DFT results

Q: What does r2SCAN ΔSCF on r2SCAN+rVV10 geometries give for a Zn atom (in CH3Zn; bonded to C, and to 3 Rh of the surface) of reacted ZnMe2 (split into CH3Zn (on Rh) and CH3 (on Rh)) on adsorbate-free Rh(111) (areal coverage of 1.01 per square nanometer) (remark: not checked against measurements; other products may be lower)?
A: The core-level Zn 2p3/2 binding-energy shift (relative to Zn bonded to 2 C in gaseous ZnMe2, after adding the adsorbate-free surface's work function) is -2.80 eV, the initial-state part of the Zn 2p3/2 shift (relative to Zn bonded to 2 C in gaseous ZnMe2, after adding the adsorbate-free surface's work function) is 0.45 eV and the final-state (screening) part of the Zn 2p3/2 shift (relative to Zn bonded to 2 C in gaseous ZnMe2, after adding the adsorbate-free surface's work function) is -3.25 eV.

Q: What does ωB97M-V//ωB97X-D3(BJ) give for the gas-phase fragmentation [Ta(NH2)]⁺ → Ta⁺ + NH2 (remark: not checked against measurements; a ground state's spin is unsure; an atom's spin-orbit lowering may be too small)?
A: The ΔE of dissociation at 0 K is 4.56 eV.